Simulation summary

AlN (space group P63mc), ordered alloy with Y on 1 of 6 Al sites, wurtzite structure, neutral Al5YN6 cell of symmetry P31m, in shear on (10-10) along [-12-10], other stresses relaxed by DFT (r2SCAN) => d(Al–N) of the most stretched bond at shear strain γ = 0% 1.845 Å, d(Al–N) of the most stretched bond at shear strain γ = 1.4% 1.850 Å, d(Al–N) of the most stretched bond at shear strain γ = 3.5% 1.857 Å, d(Al–N) of the most stretched bond at shear strain γ = 7% 1.871 Å, d(Al–N) of the most stretched bond at shear strain γ = 10.5% 1.887 Å, d(Al–N) of the most stretched bond at shear strain γ = 14% 1.904 Å